DFT results

Formula; System; Theory; Remark; Result
gas-phase protolysis Nb((CH3)3CN)(N(CH3)2)3 + (CH3)2NNH2 → Nb(CH3N(CH3)NH)((CH3)3CN)(N(CH3)2)2 + HN(CH3)2; -; transition-state theory with Eckart tunneling on ωB97M-V//ωB97X-D3(BJ); this method missed its lab check on rates; "log₁₀ reaction probability per collision (100 °C, high-pressure limit) -9.7; log₁₀ reaction probability per collision (200 °C, high-pressure limit) -9.3; log₁₀ reaction probability per collision (300 °C, high-pressure limit) -8.9; log₁₀ reaction probability per collision (400 °C, high-pressure limit) -8.6"
gas-phase reaction Hf(CH3O)3Cp + cyclo[OSiH2OSiH2OSiH2] → Hf(OSiH2OSiH2OSiH2OCH3)(CH3O)2Cp; "second reactant: a molecular model of a siloxane ring of three Si; surface modeled: silica"; transition-state theory with Eckart tunneling on ωB97M-V//ωB97X-D3(BJ); "not checked against measurements; overstated, as the saddle lies below the reactants"; log₁₀ reaction probability per collision (100 °C, high-pressure limit) -2.3
oxidative addition IrCl(CO)3(g) + CH3CH2I(g) → Ir(C2H5)ClI(CO)3(g); -; transition-state theory with Eckart tunneling on ωB97M-V//ωB97X-D3(BJ); "this method missed its lab check on rates; may be far slower at low pressure; backside and radical paths weren't searched"; "log₁₀ reaction probability per collision (100 °C, high-pressure limit) -26.0; log₁₀ reaction probability per collision (200 °C, high-pressure limit) -21.7; log₁₀ reaction probability per collision (300 °C, high-pressure limit) -18.9; log₁₀ reaction probability per collision (400 °C, high-pressure limit) -16.9"
gas-phase ligand-exchange route leading from CrO2Cl2 + SiH3N(CH3)2 to CrO2(N(CH3)2)Cl + SiH3Cl; -; transition-state theory with Eckart tunneling on ωB97M-V//ωB97X-D3(BJ); not checked against measurements; "log₁₀ reaction probability per collision (100 °C, high-pressure limit) -11.2; log₁₀ reaction probability per collision (200 °C, high-pressure limit) -10.3; log₁₀ reaction probability per collision (300 °C, high-pressure limit) -9.7; log₁₀ reaction probability per collision (400 °C, high-pressure limit) -9.2"
the gas-phase oxidative addition Rh(Me-amd)(CO)2 + GeH4 → RhH(Me-amd)(GeH3)(CO)2; Me-amd: N,N'-dimethylacetamidinate; transition-state theory with Eckart tunneling on ωB97M-V//ωB97X-D3(BJ); "this method missed its lab check on rates; may be far slower at low pressure"; "log₁₀ reaction probability per collision (100 °C, high-pressure limit) -10.1; log₁₀ reaction probability per collision (200 °C, high-pressure limit) -8.9; log₁₀ reaction probability per collision (300 °C, high-pressure limit) -8.1; log₁₀ reaction probability per collision (400 °C, high-pressure limit) -7.5"
gas-phase oxidative addition Ir(EtCp)(CO) + NH3 → IrH(EtCp)(NH2)(CO); -; transition-state theory with Eckart tunneling on ωB97M-V//ωB97X-D3(BJ); "this method missed its lab check on rates; needs a change of spin, so may be far slower; overstated, as the saddle lies below the reactants; may be far slower at low pressure; strong spin-orbit coupling is left out"; "decadic logarithm of the fraction of reactive collisions for the singlet pathway in the infinite-pressure limit at 100 °C -0.3; decadic logarithm of the fraction of reactive collisions for the singlet pathway in the infinite-pressure limit at 200 °C -1.1; decadic logarithm of the fraction of reactive collisions for the singlet pathway in the infinite-pressure limit at 300 °C -1.7; decadic logarithm of the fraction of reactive collisions for the singlet pathway in the infinite-pressure limit at 400 °C -2.2"
gas-phase conversion of GeCl4 to GeCl3OOH via protonolysis by H2O2 with release of HCl; -; transition-state theory with Eckart tunneling on ωB97M-V//ωB97X-D3(BJ); this method missed its lab check on rates; "log₁₀ reaction probability per collision (100 °C, high-pressure limit) -17.7; log₁₀ reaction probability per collision (200 °C, high-pressure limit) -14.9; log₁₀ reaction probability per collision (300 °C, high-pressure limit) -13.0; log₁₀ reaction probability per collision (400 °C, high-pressure limit) -11.7"